Computed values

Within r²SCAN, SrGeF₆ (Fm3̄m, #225) is found to have a conduction-band effective mass of 0.64 m_e.

InAlSb₂ (P3m1, #156) was studied in AK13, where its conduction-band effective mass equals 0.10 m_e.

Sr2IrH5 (I4mm) was studied in PBEsol, where its conduction-band effective mass equals 0.59 m_e.

Within LDA, Sc₂GaF₉ (P3̄m1, #164) (ε_[0001] = -3.6%, uniaxial) (remark: doubtful) is found to have a conduction-band effective mass of 3.92 m_e.

Within rev-vdW-DF2, skippenite (Bi2Se2Te) (R-3m) (+3.6% uniaxial strain along [0001]) is found to have a conduction-band effective mass of 0.12 m_e.

Within r²SCAN+rVV10, C₆H₁₀F₆N₂Si (P2/c, #13) (pressurized to 8 GPa) is found to have a conduction-band effective mass of 1.48 m_e.

Within PBEsol, SrPbO₂ (P3̄m1, #164) is found to have a conduction-band effective mass of 0.50 m_e.

Within rVV10, InSe (C2/m) (-0.5% biaxial strain in the (100) plane) (remark: doubtful: it relaxed to a cell whose proportions differ from the given one's by over 8%) is found to have a conduction-band effective mass of 0.21 m_e. As measured, unstrained InSe (phase not stated) has an electron mass of 0.143 m_e.

Al₅As₃Se₃ (Pmm2, #25) was studied in HSE06 (remark: doubtful), where its conduction-band effective mass equals 0.33 m_e.

inverse perovskite Sr₃GeO (Pnma, #62) was studied in r²SCAN, where its conduction-band effective mass equals 0.19 m_e.

Within PBEsol, KAuSe₂O₈ (P1̄, #2) (with the lattice vectors of KAuS₂O₈) (remark: doubtful) is found to have a conduction-band effective mass of 2.45 m_e.

Within mBEEF, LiSb₃O₈ (C2/m, #12) (remark: doubtful: it relaxed to a cell whose proportions differ from the given one's by over 8%) is found to have a conduction-band effective mass of 0.44 m_e.

Within r²SCAN+D3(BJ), SiSe₂ (I4/mcm, #140) is found to have a conduction-band effective mass of 0.58 m_e.

Within r²SCAN, SrLu₂HfO₆ (R3̄, #148) (ε_biax = -1% in the (0001) plane) is found to have a conduction-band effective mass of 0.46 m_e.

WSe2 (P-6m2) (+1.5% biaxial strain in the (0001) plane) was studied in rev-vdW-DF2, where its conduction-band effective mass equals 0.56 m_e.

Within rVV10, C₉H₁₀As₂ (P2₁, #4) is found to have a conduction-band effective mass of 2.39 m_e.

Within SCAN, Co₄P₄Se₃S (R3, #146) (with the lattice vectors of Rh₄P₄Se₃S) (remark: doubtful) is found to have a conduction-band effective mass of 2.48 m_e.

NaTlGeF₆ (F4̄3m, #216) was studied in LDA (remark: doubtful), where its conduction-band effective mass equals 1.03 m_e.

Ti₂Si₅C₇ (R3m, #160) (ε_biax = -1.5% in the (0001) plane) was studied in PBEsol, where its conduction-band effective mass equals 0.55 m_e.

Within r²SCAN, CaMg2S3 (C2/m) (remark: doubtful) is found to have a conduction-band effective mass of 0.46 m_e.

Within PBEsol, BaAl₂Hf₂O₈ (P3̄, #147) (with the lattice vectors of BaAl₂Ti₂O₈) is found to have a conduction-band effective mass of 0.49 m_e.

CaNa₂Se₂ (P3̄m1, #164) was studied in PBEsol+D3(BJ), where its conduction-band effective mass equals 0.21 m_e.

Within PBEsol+D3, Cd3ZnTe4 (P-43m) is found to have a conduction-band effective mass of 0.06 m_e.

Cs₄Se₂TeS₃ (Cc, #9) (62% unlike-species pairs, P1 ordering) was studied in AM05, where its conduction-band effective mass equals 0.64 m_e.

Within r²SCAN, CaS₂ (Pna2₁, #33) is found to have a conduction-band effective mass of 0.78 m_e.

CsScCdCl6 (P312) was studied in PBEsol (remark: doubtful), where its conduction-band effective mass equals 1.51 m_e.

Within rev-vdW-DF2, GeC₂N₂Se₂ (P1̄, #2) (remark: doubtful) is found to have a conduction-band effective mass of 0.78 m_e.

Within rMS-RPBEl, Be₃N₂ (P6₃/mmc, #194) (ε_biax = +3% in the (0001) plane) is found to have a conduction-band effective mass of 0.34 m_e.

LiTaO3 (Cmmm) was studied in PBEsol, where its conduction-band effective mass equals 0.50 m_e.

Within r²SCAN, Cs₄Ag₂PAs (Amm2, #38) (ε_biax = -0.8% in the (100) plane) (remark: doubtful) is found to have a conduction-band effective mass of 0.40 m_e.

Within PBEsol, BaPb₂GaO₄F (I4/mcm, #140) is found to have a conduction-band effective mass of 0.31 m_e.

Ag₂In₂STe₃ (C2, #5) was studied in TASK, where its conduction-band effective mass equals 0.13 m_e.